DFT results

When Li2Sn5 in P4/mbm (r2SCAN structure) is calculated with r²SCAN with spin–orbit coupling + Boltzmann transport with a constant mean free path (remark: the same calculation in r2SCAN missed its lab check; a component's sign depends on the scattering that is assumed), the ordinary Hall coefficient for B ∥ a and ωcτ ≪ 1 at 295 K (RH < 0 for electrons) is 0.482 ×10⁻¹⁰ m³/C, the low-field ordinary Hall coefficient RH at 295 K for B ∥ c is 0.177 ×10⁻¹⁰ m³/C and the ordinary Hall coefficient R0 in the weak-field limit at 295 K, averaged over directions (negative for electron-like carriers) is 0.381 ×10⁻¹⁰ m³/C.
When (CH3)2NNH2 adsorbed on the Ru(0001) surface at an ethylbenzene precoverage of 1.3 nm⁻² (1.59 nm² cell, PhEt: ethylbenzene) is calculated with r²SCAN+rVV10//rev-vdW-DF2 (remark: the same calculation in rev-vdW-DF2 missed its lab check on clean surfaces), the binding energy to the surface (negative if bound) is -1.64 eV.